Calculated properties

SevenNet-0 (machine-learned potential) gives F substituting for O in NbHfBa₂O₆ (I4/mmm) (1 out of 18) an energy of substitution of 0.72 eV.
revTPSS predicts that Tl substituting for Sn (site 2 of 3) in SnGeTe2 (C2) (1 in 9) (remark: doubtful: it includes the strain energy of another functional's geometry) has an energy of substitution of -0.01 eV.
HSE06 gives substitutional silicon on the germanium site in Ge$_2$Ni$_3$Ti (P6$_3$/mmc, no. 194) (1 out of 12) (remark: doubtful: it includes the strain energy of another functional's geometry) an energy of substitution of -0.52 eV.
WC gives substitutional selenium on the phosphorus site in AsB$_2$P (Cm, no. 8) (+1.2% equibiaxial strain in (10$\bar{1}$0) ∥ cubic {211}, replacing 1 in every 9) (remark: doubtful: it includes the strain energy of another functional's geometry) an energy of substitution of 2.09 eV.
r²SCAN gives substitutional hafnium on the americium site in AmCO$_5$Rb (P6$_3$/mmc, no. 194) (1 out of 6) an energy of substitution of 0.56 eV.
r2SCAN+SOC gives substitutional hafnium on the titanium site in TiV$_3$ (Fm$\bar{3}$m, no. 225) (1 out of 8) an energy of substitution of 0.42 eV.
HSE06 predicts that Ta substituting for Mo in SrMoO4 (P21/c) (1 in 4) has an energy of substitution of 0.17 eV.
HSE06 gives substitutional aluminum on the nickel site (site 1 of 2) in HfNi$_6$Ta (P$\bar{6}$m2, no. 187) (1 out of 18) an energy of substitution of 0.20 eV.